{"formula": "half-Heusler ScRhTe", "case": "temperature: 300, carriers: electrons, doping: 19", "xc": "r²SCAN", "longitudinal modulus, as AMSET was given it [GPa]": 190}
{"formula": "AgCdI3", "sg": "Cc", "xc": "HSE06", "formation energy [eV per atom]": -0.60}
{"formula": "CdGaSbS", "sg": "R3m", "xc": "HSE06", "theoretical band gap [eV]": 0.91}
{"formula": "NbOF3", "sg": "Fmmm", "xc": "r2SCAN+rVV10", "formation energy [eV per atom]": -3.25}
{"formula": "NaAgSn2Te3", "sg": "R3m", "xc": "r²SCAN", "electronic permittivity": 19.58}
{"formula": "TlBa2NbO6", "sg": "R-3", "xc": "HSE06", "theoretical least direct gap [eV]": 3.97, "density [g/cm³]": 7.50}
{"formula": "LiCuO2", "sg": "C2/m", "case": "spin-unpolarized", "xc": "r2SCAN+U", "volume [Å³ per atom]": 9.3}
{"formula": "LiSi5BO12", "sg": "P21", "xc": "HSE06", "theoretical band gap [eV]": 7.53}
{"formula": "RbSn2F5", "sg": "I4/mmm", "xc": "r2SCAN+rVV10", "net magnetic moment [μB per atom]": 0.00}
{"formula": "TaNiH", "sg": "Cmc2_1", "xc": "r²SCAN", "volume [Å³ per atom]": 10.4}
{"formula": "Zr2AsTe", "sg": "P6_3/mmc", "xc": "r2SCAN, from the Fermi surface", "mean plasma frequency [eV]": 3.81}
{"formula": "Cs6W2MoO12", "sg": "C2/c", "xc": "r²SCAN", "formation energy [eV per atom]": -2.34}